With vdW-DF2, we obtain for MeOH adsorbed on TiN(111), with a full layer of O in the places of the next N (coverage 1.08 × 10¹⁴ cm⁻², molecular state) (remark: the slab relaxes otherwise than in r2SCAN+rVV10; an idealized termination) a shortest O_ads–Ti_surf bond distance of 2.12 Å.